Simulation summary

WC run on La3TiAl2O9 (lanthanum titanium aluminum oxide) (Cmmm), -0.8% biaxial strain in the (001) plane finished: net moment = 0.06 μB/atom
PBEsol run on Mg4ReN4 (magnesium rhenium nitride) (P-43m) finished: net moment = 0.21 μB/atom
PBE run on Ta2NbMoCo8 intermetallic (P3m1), +2.4% biaxial strain in the (0001) plane (remark: doubtful) finished: net moment = 0.49 μB/atom
PBE run on Ca3PVO7 (I4mm) finished: net moment = 0.13 μB/atom
r2SCAN run on KFeSe2 (C2/c) finished: net moment = 0.00 μB/atom
RPBE run on LiIrF6 (lithium iridium fluoride) (R-3) finished: net moment = 0.25 μB/atom
WC run on C14 Laves phase TiFe2 (P63/mmc) (remark: doubtful) finished: net moment = 0.82 μB/atom
PBE+D3(BJ) run on TaReSe3Te (P3m1), at 3 GPa finished: net moment = 0.04 μB/atom
PBEsol run on Cr3RuAs4 (chromium ruthenium arsenide) (P2/m) finished: net moment = 0.93 μB/atom
r2SCAN run on Cs2KFe2O4 (cesium potassium iron oxide) (Cc) finished: net moment = 1.00 μB/atom
rSCAN run on CrMoC2 (chromium molybdenum carbide) (R-3m) finished: net moment = 0.50 μB/atom
PBE run on Ta6NbMn6C8 (tantalum niobium manganese carbide) (P6/m) finished: net moment = 0.29 μB/atom